ZrHfN2 [P-6m2, #187], neutral zirconium vacancy (VZr), 36-atom cell, from the pure elements | PET-OMAD-S (machine-learned potential) | formation energy E_f: 4.6 eV
NbTi3N4 [P4/mmm, #123], neutral carbon at an interstitial site (C_i), 32-atom cell, from the pure elements | PBE | formation energy E_f: 5.1 eV
SiGe [Imm2, #44], neutral silicon vacancy (VSi) (site 3 of 5), 30-atom cell, Si-rich | SevenNet-l3i5 (machine-learned potential) | formation energy E_f: 1.8 eV
wurtzite SnC, neutral tin antisite on the carbon site (SnC), 36-atom cell, C-rich | optB88-vdW (remark: doubtful: it includes the strain energy of another functional's geometry) | formation energy E_f: 1.3 eV
GeGa2Te4, neutral tellurium vacancy (VTe) (next to 6 Ga) in a sheet, 28-atom cell, from the pure elements | PET-OMAD-S (machine-learned potential) | formation energy E_f: 0.6 eV
Al2InP3 [Pmm2, #25], neutral phosphorus vacancy (VP) (site 3 of 4), 24-atom cell, from the pure elements | LAK (remark: doubtful: it includes the strain energy of another functional's geometry) | formation energy E_f: 4.1 eV
AlZr2C MAX phase [P63/mmc, #194], neutral zirconium vacancy (VZr), 32-atom cell, from the pure elements | r2SCAN | formation energy E_f: 5.8 eV
Ga3PSb2 [P3m1], neutral Sb vacancy (site 3 of 4), 36-atom cell, from the pure elements | MACE-MPA-0 (machine-learned potential) | formation energy E_f: 2.0 eV
Nb2Hf3CN4 [R-3m, #166], neutral niobium vacancy (VNb), 40-atom cell, from the pure elements | PET-OMat-S (machine-learned potential) | formation energy E_f: 2.0 eV
β-Si3N4 [P63/m, #176], neutral silicon vacancy (VSi), 28-atom cell, N-rich | PBEsol | formation energy E_f: 9.0 eV
MoW6 [C2/m, #12], neutral tungsten vacancy (VW) (next to 1 Mo and 7 W), 28-atom cell, W-rich | PBEsol | formation energy E_f: 3.5 eV
Mo2S3Se [Pmn21], neutral S vacancy (site 2 of 3), 24-atom cell, from the pure elements | r²SCAN+rVV10 (remark: doubtful: it includes the strain energy of another functional's geometry) | formation energy E_f: 3.3 eV
MnTe [Cmc21, #36], neutral nitrogen at an interstitial site (N_i), 32-atom cell, Mn-rich | r2SCAN (remark: doubtful: it includes the strain energy of another functional's geometry) | formation energy E_f: 1.2 eV
ReNa5O6 [C2/m, #12], neutral sodium vacancy (VNa) (site 3 of 3), 36-atom cell, from the pure elements | PBE | formation energy E_f: 3.6 eV
AlGaNa2O4 [Pc, #7], neutral oxygen vacancy (VO) (site 4 of 4), 32-atom cell, from the pure elements | SevenNet-l3i5 (machine-learned potential) | formation energy E_f: 4.5 eV
zinc-blende SiSn, neutral tin vacancy (VSn), 32-atom cell, Sn-rich | PET-OMat-S (machine-learned potential) | formation energy E_f: 3.2 eV